First-principles data

a-GaZnO (Ga:Zn = 5:1), Ga atom (neighbours O at 1.84, 1.88 and 1.89 Å; H at 1.86 Å; nearest metal Ga at 2.67 Å; 1.53 Å from the defect) at an O vacancy holding one H (charge 0; as H on metal; the missing O was bonded to 3 Ga; nearest metals Ga at 1.5 Å, Ga at 1.8 Å, Ga at 2.1 Å, Ga at 3.2 Å and Ga at 3.7 Å) by r2SCAN meta-GGA (remark: not checked against measurements; a learned potential made the glass; this method's Ga and In couplings were 30 to 70% too small in two measured radicals; the isotropic part lacks core polarization; this form is never the stable one in HSE06) => Ga-69 isotropic HFCC 660 MHz, ⁶⁹Ga hyperfine tensor principal component with the smallest absolute value 617 MHz, intermediate-magnitude ⁶⁹Ga A-tensor principal component 625 MHz, ⁶⁹Ga hyperfine coupling A_zz (largest-magnitude principal value) 738 MHz
amorphous In-Ga-Zn oxide (In:Ga:Zn = 1:4:1), Ga atom (neighbours O at 1.90, 1.92, 1.94 and 2.07 Å; nearest metal Ga at 2.84 Å; 1.86 Å from the defect) with the most spin in its sphere at an O vacancy (charge +1; the missing O was bonded to 3 In and 1 Ga; nearest metals Ga at 1.9 Å, In at 2.3 Å, In at 2.6 Å, In at 2.6 Å and Ga at 3.2 Å) by LAK on r2SCAN geometries (remark: not checked against measurements; a learned potential made the glass; the isotropic part lacks core polarization; this form is never the stable one in HSE06) => Ga-69 isotropic HFCC 1471 MHz, ⁶⁹Ga hyperfine tensor principal component with the smallest absolute value 1425 MHz, intermediate-magnitude ⁶⁹Ga A-tensor principal component 1429 MHz, ⁶⁹Ga hyperfine coupling A_zz (largest-magnitude principal value) 1560 MHz
amorphous indium gallium zinc oxide with an atomic ratio of In:Ga:Zn = 3:2:1, Ga atom (neighbours O at 1.82, 1.82 and 1.87 Å; nearest metal In at 3.20 Å; 1.78 Å from the defect) with the most spin in its sphere at an O vacancy (charge +1; the missing O was bonded to 1 In and 2 Ga; nearest metals Ga at 1.8 Å, Ga at 2.1 Å, In at 2.6 Å, Ga at 3.3 Å and Zn at 3.6 Å) by HSE06 on r2SCAN geometries (remark: not checked against measurements; a learned potential made the glass; it may ionize in a larger cell; this method's Ga and In couplings were 30 to 70% too small in two measured radicals; the isotropic part lacks core polarization; this form is never the stable one in HSE06) => Ga-69 isotropic HFCC 1682 MHz, ⁶⁹Ga hyperfine tensor principal component with the smallest absolute value 1620 MHz, intermediate-magnitude ⁶⁹Ga A-tensor principal component 1621 MHz, ⁶⁹Ga hyperfine coupling A_zz (largest-magnitude principal value) 1805 MHz
InGaZnO₄ with an amorphous structure, Ga atom (neighbours O at 1.83, 1.85, 1.88 and 1.90 Å; nearest metal In at 3.02 Å; 4.47 Å from the defect) at an O vacancy (charge +1; the missing O was bonded to 2 In and 2 Ga; nearest metals In at 2.0 Å, Ga at 2.1 Å, Ga at 2.3 Å, In at 2.6 Å and Zn at 2.9 Å) by r2SCAN meta-GGA (remark: not checked against measurements; a learned potential made the glass; it may ionize in a larger cell; this method's Ga and In couplings were 30 to 70% too small in two measured radicals; the isotropic part lacks core polarization; this form is never the stable one in HSE06) => Ga-69 isotropic HFCC 167 MHz, ⁶⁹Ga hyperfine tensor principal component with the smallest absolute value 161 MHz, intermediate-magnitude ⁶⁹Ga A-tensor principal component 162 MHz, ⁶⁹Ga hyperfine coupling A_zz (largest-magnitude principal value) 179 MHz
a-GaZnO (Ga:Zn = 2:1), Ga atom (neighbours O at 1.89, 1.89 and 1.91 Å; nearest metal Ga at 2.78 Å; 1.73 Å from the defect) with the most spin in its sphere at an O vacancy (charge +1; the missing O was bonded to 2 Ga and 1 Zn; nearest metals Zn at 1.6 Å, Ga at 1.7 Å, Ga at 2.7 Å, Ga at 3.2 Å and Ga at 3.5 Å) by LAK on r2SCAN geometries (remark: not checked against measurements; a learned potential made the glass; the isotropic part lacks core polarization; this form is never the stable one in HSE06) => Ga-69 isotropic HFCC 2404 MHz, ⁶⁹Ga hyperfine tensor principal component with the smallest absolute value 2323 MHz, intermediate-magnitude ⁶⁹Ga A-tensor principal component 2326 MHz, ⁶⁹Ga hyperfine coupling A_zz (largest-magnitude principal value) 2563 MHz
amorphous In-Ga-Zn oxide (In:Ga:Zn = 2:2:1), Ga atom (neighbours O at 1.85, 1.86, 1.86 and 1.90 Å; nearest metal In at 2.82 Å; 2.33 Å from the defect) at interstitial H (charge 0; as H on metal; nearest metals In at 2.3 Å, Ga at 2.3 Å, In at 2.4 Å, Ga at 2.4 Å and Ga at 2.9 Å) by r2SCAN meta-GGA (remark: a learned potential made the glass; this method's Ga and In couplings were 30 to 70% too small in two measured radicals; the isotropic part lacks core polarization; this form is never the stable one in HSE06) => Ga-69 isotropic HFCC -66.9 MHz, ⁶⁹Ga hyperfine tensor principal component with the smallest absolute value -65.0 MHz, intermediate-magnitude ⁶⁹Ga A-tensor principal component -67.4 MHz, ⁶⁹Ga hyperfine coupling A_zz (largest-magnitude principal value) -68.3 MHz
amorphous In-Ga-Zn oxide (In:Ga:Zn = 1:3:2), Ga atom (neighbours O at 1.82, 1.82 and 1.86 Å; nearest metal Zn at 2.93 Å; 1.79 Å from the defect) at an O vacancy (charge +1; the missing O was bonded to 1 In and 2 Ga; nearest metals Ga at 1.8 Å, Ga at 1.9 Å, In at 2.7 Å, Zn at 3.4 Å and In at 3.5 Å) by LAK on r2SCAN geometries (remark: not checked against measurements; a learned potential made the glass; the isotropic part lacks core polarization; this form is never the stable one in HSE06) => Ga-69 isotropic HFCC 805 MHz, ⁶⁹Ga hyperfine tensor principal component with the smallest absolute value 753 MHz, intermediate-magnitude ⁶⁹Ga A-tensor principal component 756 MHz, ⁶⁹Ga hyperfine coupling A_zz (largest-magnitude principal value) 906 MHz
Ga₂O₃ with an amorphous structure, Ga atom (neighbours O at 1.85, 1.85, 1.89 and 1.91 Å; nearest metal Ga at 2.99 Å; 4.38 Å from the defect) at an O vacancy (charge +1; the missing O was bonded to 3 Ga; nearest metals Ga at 1.8 Å, Ga at 1.9 Å, Ga at 2.6 Å, Ga at 3.1 Å and Ga at 3.5 Å) by HSE06 on r2SCAN geometries (remark: not checked against measurements; a learned potential made the glass; this method's Ga and In couplings were 30 to 70% too small in two measured radicals; the isotropic part lacks core polarization; this form is never the stable one in HSE06) => Ga-69 isotropic HFCC 77.0 MHz, ⁶⁹Ga hyperfine tensor principal component with the smallest absolute value 73.3 MHz, intermediate-magnitude ⁶⁹Ga A-tensor principal component 73.8 MHz, ⁶⁹Ga hyperfine coupling A_zz (largest-magnitude principal value) 83.9 MHz
amorphous In-Ga-Zn oxide (In:Ga:Zn = 1:1:2), Ga atom (neighbours O at 1.83, 1.85 and 1.86 Å; H at 1.63 Å; nearest metal Ga at 3.02 Å; 1.63 Å from the defect) at an O vacancy holding two H (charge +1; as two H on metals; the missing O was bonded to 1 Ga and 2 Zn; nearest metals Ga at 1.9 Å, Zn at 2.0 Å, Zn at 2.2 Å, Zn at 3.2 Å and Ga at 3.3 Å) by LAK on r2SCAN geometries (remark: a learned potential made the glass; the structure isn't a minimum in HSE06; the isotropic part lacks core polarization; this form is never the stable one in HSE06) => Ga-69 isotropic HFCC 25.0 MHz, ⁶⁹Ga hyperfine tensor principal component with the smallest absolute value 20.3 MHz, intermediate-magnitude ⁶⁹Ga A-tensor principal component 20.8 MHz, ⁶⁹Ga hyperfine coupling A_zz (largest-magnitude principal value) 33.9 MHz
amorphous In-Ga-Zn oxide (In:Ga:Zn = 1:3:6), Ga atom (neighbours O at 1.81, 1.82 and 1.93 Å; nearest metal Ga at 2.65 Å; 1.89 Å from the defect) with the most spin in its sphere at an O vacancy holding one H (charge 0; as H on metal; the missing O was bonded to 1 In, 2 Ga and 1 Zn; nearest metals Ga at 1.7 Å, Ga at 1.9 Å, Zn at 1.9 Å, In at 2.6 Å and Ga at 3.2 Å) by r2SCAN meta-GGA (remark: not checked against measurements; a learned potential made the glass; this method's Ga and In couplings were 30 to 70% too small in two measured radicals; the isotropic part lacks core polarization; this form is never the stable one in HSE06) => Ga-69 isotropic HFCC 1029 MHz, ⁶⁹Ga hyperfine tensor principal component with the smallest absolute value 969 MHz, intermediate-magnitude ⁶⁹Ga A-tensor principal component 975 MHz, ⁶⁹Ga hyperfine coupling A_zz (largest-magnitude principal value) 1144 MHz
amorphous In-Ga oxide (In:Ga = 1:2), Ga atom (neighbours O at 1.83, 1.84 and 1.90 Å; H at 1.79 Å; nearest metal Ga at 2.97 Å; 1.79 Å from the defect) with the most spin in its sphere at an O vacancy holding two H (charge +1; as H2; the missing O was bonded to 4 Ga; nearest metals Ga at 1.9 Å, Ga at 2.2 Å, Ga at 2.3 Å, Ga at 2.3 Å and Ga at 3.3 Å) by HSE06 on r2SCAN geometries (remark: not checked against measurements; a learned potential made the glass; this method's Ga and In couplings were 30 to 70% too small in two measured radicals; the isotropic part lacks core polarization; this form is never the stable one in HSE06) => Ga-69 isotropic HFCC 1757 MHz, ⁶⁹Ga hyperfine tensor principal component with the smallest absolute value 1689 MHz, intermediate-magnitude ⁶⁹Ga A-tensor principal component 1692 MHz, ⁶⁹Ga hyperfine coupling A_zz (largest-magnitude principal value) 1890 MHz
a-InGaO (In:Ga = 1:1), Ga atom (neighbours O at 1.87, 1.88, 1.97 and 2.16 Å; nearest metal Ga at 2.64 Å; 1.68 Å from the defect) with the most spin in its sphere at an O vacancy (charge +1; the missing O was bonded to 1 In and 2 Ga; nearest metals Ga at 1.7 Å, Ga at 2.0 Å, In at 2.3 Å, In at 3.5 Å and In at 3.5 Å) by r2SCAN meta-GGA (remark: not checked against measurements; a learned potential made the glass; this method's Ga and In couplings were 30 to 70% too small in two measured radicals; the isotropic part lacks core polarization; this form is never the stable one in HSE06) => Ga-69 isotropic HFCC 1425 MHz, ⁶⁹Ga hyperfine tensor principal component with the smallest absolute value 1376 MHz, intermediate-magnitude ⁶⁹Ga A-tensor principal component 1377 MHz, ⁶⁹Ga hyperfine coupling A_zz (largest-magnitude principal value) 1523 MHz
a-InGaO (In:Ga = 1:5), Ga atom (neighbours O at 1.87, 1.87, 1.88 and 1.96 Å; nearest metal Ga at 2.92 Å; 3.53 Å from the defect) at an O vacancy holding one H (charge 0; as H on metal; the missing O was bonded to 3 Ga; nearest metals Ga at 1.7 Å, Ga at 1.8 Å, Ga at 2.2 Å, Ga at 3.4 Å and Ga at 3.5 Å) by r2SCAN meta-GGA (remark: not checked against measurements; a learned potential made the glass; it may ionize in a larger cell; this method's Ga and In couplings were 30 to 70% too small in two measured radicals; the isotropic part lacks core polarization; this form is never the stable one in HSE06) => Ga-69 isotropic HFCC 664 MHz, ⁶⁹Ga hyperfine tensor principal component with the smallest absolute value 639 MHz, intermediate-magnitude ⁶⁹Ga A-tensor principal component 642 MHz, ⁶⁹Ga hyperfine coupling A_zz (largest-magnitude principal value) 711 MHz
amorphous indium gallium zinc oxide with an atomic ratio of In:Ga:Zn = 4:2:3, Ga atom (neighbours O at 1.81, 1.86 and 1.92 Å; nearest metal In at 2.92 Å; 1.68 Å from the defect) with the most spin in its sphere at an O vacancy (charge +1; the missing O was bonded to 1 In, 1 Ga and 1 Zn; nearest metals Ga at 1.7 Å, Zn at 1.9 Å, In at 2.1 Å, In at 3.2 Å and Ga at 3.3 Å) by r2SCAN meta-GGA (remark: not checked against measurements; a learned potential made the glass; this method's Ga and In couplings were 30 to 70% too small in two measured radicals; the isotropic part lacks core polarization; this form is never the stable one in HSE06) => Ga-69 isotropic HFCC 2199 MHz, ⁶⁹Ga hyperfine tensor principal component with the smallest absolute value 2129 MHz, intermediate-magnitude ⁶⁹Ga A-tensor principal component 2129 MHz, ⁶⁹Ga hyperfine coupling A_zz (largest-magnitude principal value) 2340 MHz
amorphous Ga-Zn oxide (Ga:Zn = 1:1), Ga atom (neighbours O at 1.84, 1.85, 1.86 and 1.95 Å; nearest metal Zn at 2.76 Å; 4.65 Å from the defect) at an O vacancy (charge +1; the missing O was bonded to 1 Ga and 2 Zn; nearest metals Zn at 1.6 Å, Zn at 2.0 Å, Ga at 2.8 Å, Ga at 3.2 Å and Ga at 3.4 Å) by LAK on r2SCAN geometries (remark: not checked against measurements; a learned potential made the glass; the isotropic part lacks core polarization; this form is never the stable one in HSE06) => Ga-69 isotropic HFCC 43.8 MHz, ⁶⁹Ga hyperfine tensor principal component with the smallest absolute value 42.5 MHz, intermediate-magnitude ⁶⁹Ga A-tensor principal component 42.7 MHz, ⁶⁹Ga hyperfine coupling A_zz (largest-magnitude principal value) 46.3 MHz
a-GaZnO (Ga:Zn = 1:2), Ga atom (neighbours O at 1.81, 1.83, 1.86 and 1.87 Å; nearest metal Zn at 2.82 Å; 4.49 Å from the defect) at an O vacancy (charge +1; the missing O was bonded to 4 Zn; nearest metals Zn at 1.8 Å, Zn at 2.2 Å, Zn at 2.2 Å, Zn at 2.5 Å and Zn at 3.3 Å) by LAK on r2SCAN geometries (remark: not checked against measurements; a learned potential made the glass; it may ionize in a larger cell; the isotropic part lacks core polarization; this form is never the stable one in HSE06) => Ga-69 isotropic HFCC 90.0 MHz, ⁶⁹Ga hyperfine tensor principal component with the smallest absolute value 88.0 MHz, intermediate-magnitude ⁶⁹Ga A-tensor principal component 88.0 MHz, ⁶⁹Ga hyperfine coupling A_zz (largest-magnitude principal value) 95.0 MHz